Computed values

HSE06 gives AuCl4Cs (No. 15) a calculated band gap of 3.03 eV.
HSE06 gives Er3Na3S8Zr (No. 166) (remark: 4f levels left out) a calculated band gap of 2.75 eV.